Calculated properties

Ge₆Si₅C (P3m1), under an applied pressure of 20 GPa by DFT-PBEsol → V/N 16.7 A^3/atom
Bi5SbSeTe8, sheet by DFT-PBE → ionization potential (IP) 5.26 eV
Mn2NiCuSb2 (R3m), +1.6% uniaxial strain along [0001] by DFT-PBE → net magnetic moment μ 1.46 μB/atom
Ga₂B₂N₃P (Pmm2) by PBE+D3(BJ) → density 4.399 g/cc, average nearest-neighbor distance ⟨dNN⟩ 1.747 angstrom, a-axis lattice constant 2.658 angstrom, lattice parameter b 2.881 angstrom, unit-cell parameter c 11.54 angstrom, average distance from the P site to its 2 nearest neighbors 2.057 angstrom
La2ScAlO6 (P4/mmm) by rSCAN (remark: doubtful: it includes the strain energy of another functional's geometry) → E_f -3.67 eV per atom
W2TeO9 (Cmmm), +3% shear strain between [100] and [001] by DFT-PBE (remark: doubtful) → average electron effective mass 0.26 m_0
Cu₂NF (P4̄m2), under an applied pressure of 5 GPa by revPBE+D3 → V/N 11.2 A^3/atom
MoW₂Ta (P2/m) by SevenNet-0 (machine-learned potential) → lowest optical phonon frequency at Γ (imaginary shown as negative) 74.78 cm⁻¹